Simulation summary

B2GP-PLYP-D3(BJ)//ωB97X-D3(BJ) run on the gas-phase dissociative ionization e⁻ + PbOCl → PbO + Cl⁺ + 2 e⁻ (remark: not checked against measurements) finished: Eth (thermochemical, 0 K) = 14.50 eV
PBEsol on HSE06 geometries run on SiO2-covered Si(111), Si dangling bond (backed by three O) (charge 0; spin moment 1 μB; 4.8 Å into the amorphous SiO2 from the interface; nearest its centre are Si at 0.0 Å, O at 1.6 Å and O at 1.6 Å) in a stack (remark: atoms' shifts narrowly missed their lab check; one small model of the interface) finished: change in initial-state Si 2p binding energy caused by the defect at one atom 0.0 Å from its centre = 0.30 eV, average initial-state O 1s BE shift due to the defect for 3 atoms 1.6 Å from its center = 0.08 eV, change in initial-state Si 2p binding energy caused by the defect at one atom 2.8 Å from its centre = 0.02 eV, average initial-state O 1s BE shift due to the defect for 2 atoms 3.1 Å from its center = 0.01 eV, average initial-state Si 2p BE shift due to the defect for 2 atoms 3.1 Å from its center = 0.02 eV, change in initial-state O 1s binding energy caused by the defect at one atom 3.6 Å from its centre = 0.01 eV
harmonic transition-state theory on r2SCAN+rVV10//rev-vdW-DF2 run on Ti(NH)I4* → TiI4* + NH* on N/Ti-terminated TiN(100) (remark: the same calculation in rev-vdW-DF2 missed its lab check on barriers; the saddle has no imaginary mode on a rigid slab) finished: log10(k1/s⁻¹), forward step, T = 200 °C = -11.6, log10(k1/s⁻¹), forward step, T = 300 °C = -7.5, log10(k1/s⁻¹), forward step, T = 400 °C = -4.6
B2GP-PLYP-D3(BJ)//ωB97X-D3(BJ) run on dissociative electron ionisation of an isolated NiHF molecule into NiH⁺, atomic fluorine and 2 outgoing electrons (remark: not checked against measurements) finished: Eth (thermochemical, 0 K) = 12.89 eV
ωB97M(2)//PBE0-D3(BJ) run on gas-phase reaction Co(CF3)(CO)4 → Co(CF3)(CO)3 + CO (remark: this method missed its lab check; a ground state's spin is unsure) finished: DH_298 (bond dissociation enthalpy) = 181.2 kJ mol⁻¹
RPA+rSE@PBEsol//r2SCAN+rVV10 run on SiH4 on the α-cristobalite SiO2(101) facet with 4.9 NH2 moieties per nm², coverage 0.61 per nm², intact (remark: not checked against measurements; the surface is metastable, as it has a lower form) finished: adsorption energy E_ads (negative = exothermic) = -0.21 eV
DFT (r2SCAN) run on alpha-alumina, Rh at an interstitial site, charge -1, atom: O with 4 Al at 1.85 to 2.33 Å, 1 Rh at 2.00 Å and 2 O at 2.17 to 2.34 Å, part of the defect finished: ground-state partial charge on oxygen from Bader analysis = -1.50 e, Bader charge difference Δq of O (defective minus pristine crystal) = 0.17 e
PBE0-D3(BJ) run on gas-phase reaction SnMe3(nPr) → SnHMe3 + propene (remark: not checked against measurements) finished: molar enthalpy of reaction, Δ_rH_m, at 298 K = 106.0 kJ mol⁻¹, molar reaction entropy Δ_rS_m at 298 K and 1 bar = 158 J/(mol K)
scalar-relativistic CCSD(T) run on Ge + Hg system (two neutral atoms in free space), lowest electronic state found, classical scattering by the repulsive part of the potential, by centre-of-mass energy (remark: not checked against measurements) finished: MTCS at 100 eV = 4.85 Å², MTCS at 300 eV = 3.18 Å²
hybrid DFT (HSE06) run on hafnon (hafnium silicate), N–vacancy complex (N_{O}–V_{O}), charge 0, spin 1/2, about Cs symmetry, nucleus: O with 1 Si at 1.63 Å and 2 Hf at 2.14 to 2.22 Å, 3.5 Å from the atom with the most spin, mean of 2 alike (remark: this charge is never the stable one) finished: atomic p spin population ρp (PAW sphere) = 0.011 electrons
RPBE//rev-vdW-DF2 run on the reaction SiI3OH* → SiI3* + OH* on Si-terminated tetragonal WSi2(112) (remark: a lower path, on which other bonds change too, may exist; only an estimate, as no saddle converged; further bonds break past the saddle; the reactant is unbound in this method, so this means little) finished: activation energy from the adsorbed reactant = 0.47 eV
transition-state theory on rev-vdW-DF2//r2SCAN+rVV10 run on bare W(110), bis(ethylbenzene)molybdenum adsorbed on a full inhibitor layer of aniline (bound by aniline → C6H6N* + ½ H2; 2.0 per nm²), less one molecule per cell,, 1.48 nm² cell (remark: not checked against measurements; a structure isn't fully relaxed; with estimated vibrations) finished: Arrhenius activation energy of molecular desorption at 250 °C = 3.24 eV, log10[k_des,mol (s⁻¹)] at 150 °C = -18.7, log10[k_des,mol (s⁻¹)] at 250 °C = -11.3, log10[k_des,mol (s⁻¹)] at 350 °C = -6.3